Within PBEsol, a neutral vacant Co site in iron cobalt silicide Fe<sub>3</sub>Co<sub>4</sub>Si in I4/mmm (cell size N<sub>atoms</sub> = 32) is found to have a mean density of states in a window of roughly ±0.4 eV centred on E<sub>F</sub> of 0.784 states/eV per atom, a spin polarization near E<sub>F</sub> of -47.90 %, a net magnetic moment of the simulation cell (spin only) of 52.86 μB and a highest spin magnetic moment among all atomic sites of 2.760 μB.
PtNi3Al6 in P3m1 was studied in PBEsol, where its c<sub>33</sub> equals 299.9 GPa, its c<sub>44</sub> equals 88.04 GPa, its Voigt-Reuss-Hill Poisson ratio ν<sub>VRH</sub> equals 0.258, its isotropic aggregate V<sub>P</sub> equals 6.434 km/s, its transverse acoustic velocity v<sub>T</sub> in polycrystalline form equals 3.676 km/s and its Debye temperature (elastic) equals 503.1 K.
Sb substituting for Nb (site 5 of 5) in Nb5CrCN5 in Pm (1 in 10) was studied in PBEsol (remark: not the ground state), where its substitution energy equals 5.71 eV.
Within vdW-DF3-opt1, Ta replacing As in Ag<sub>3</sub>AsO<sub>4</sub> in P-43n (1 out of 4) is found to have a mean density of states in a window of roughly ±0.4 eV centred on E<sub>F</sub> of 0.296 states/eV per atom.